Within TASK, a Zn vacancy near the interface of amorphous HfO2 on amorphous InGaZn4O7 (2.2 Å into the amorphous InGaZn4O7 from interface 1) (remark: one site in one model; the glass itself may hold the carrier; the defect moves or rebonds away from this site; includes a wider rearrangement of the stack; the same calculation in HSE06 missed its lab check) is found to have a transition level above valence band of amorphous InGaZn4O7 (+2/-2) of 0.26 eV and a transition level above valence band of amorphous InGaZn4O7 (+1/-2) of 0.38 eV.

O-vacancy defect near the interface of an amorphous Al2O3 film on amorphous InGaZn4O7 (2.1 Å into the amorphous Al2O3 from interface 2, at a site bonded to 3 Al) was studied in HISS (remark: one site in one model; a metastable level in HSE06; not converged with the cell's size; the same calculation in HSE06 missed its lab check), where its transition level above valence band of amorphous InGaZn4O7 (+1/0) equals 2.80 eV.